DFT results

## LuPtP (P-6m2, hexagonal), (10-11) surface plane
PET-MAD results
ETS for CH4 dissociation (relaxed and evaluated with an ML potential): 0.89 eV
machine learning force field (MLFF) energy of nondissociative CH4 adsorption at MLFF-relaxed geometries: -0.30 eV
co-adsorption energy of neighbouring CH4 fragments from a machine-learning interatomic potential at its own optimised geometries: -0.42 eV